First-principles data

Within HSE06 on r2SCAN geometries, an O atom (bonded to 4 Ga; 2.90 Å from the defect) at an O vacancy (charge 0; the missing O was bonded to 3 Ga; nearest metals Ga at 1.5 Å, Ga at 1.6 Å, Ga at 2.8 Å, Ga at 3.1 Å and Ga at 3.7 Å) in Ga-Zn-O in the amorphous phase (Ga:Zn at. ratio 5:1) (remark: such values missed their lab check; a learned potential made the glass) is found to have a ¹⁷O NMR quadrupolar coupling parameter C_Q of 2.49 MHz. An O atom (bonded to 1 Ga and 3 Zn; 2.83 Å from the defect) at an O vacancy with one H 3.9 Å away (charge -1; as H on metal; the missing O was bonded to 1 Ga and 3 Zn; the metals nearest to the vacant site are Zn at 1.5 Å, Zn at 1.6 Å, Zn at 1.8 Å, Zn at 2.0 Å and Zn at 3.3 Å) in Ga-Zn-O in the amorphous phase (Ga:Zn at. ratio 1:2) was studied in LAK on r2SCAN geometries (remark: such values missed their lab check; a learned potential made the glass; metals trap two of the electrons, and in HSE06 such forms are almost never as stable as charge +1), where its ¹⁷O NMR quadrupolar coupling parameter C_Q equals -1.48 MHz. An O atom (bonded to 2 Ga and 1 Zn at 1.81 to 2.00 Å) in amorphous Ga-Zn oxide (Ga:Zn = 1:1) (defect-free, quenched sample 4) was studied in r2SCAN (remark: such values missed their lab check; a learned potential made the glass), where its ¹⁷O NMR quadrupolar coupling parameter C_Q equals 5.18 MHz and its asymmetry parameter of the nuclear quadrupole interaction equals 0.49. An O atom (bonded to 4 In at 2.09 to 2.35 Å) in amorphous oxide with a metal composition of In:Ga:Zn = 5:1:6 (defect-free, quenched sample 6) was studied in r2SCAN (remark: such values missed their lab check; a learned potential made the glass), where its ¹⁷O NMR quadrupolar coupling parameter C_Q equals 3.14 MHz and its asymmetry parameter of the nuclear quadrupole interaction equals 0.64.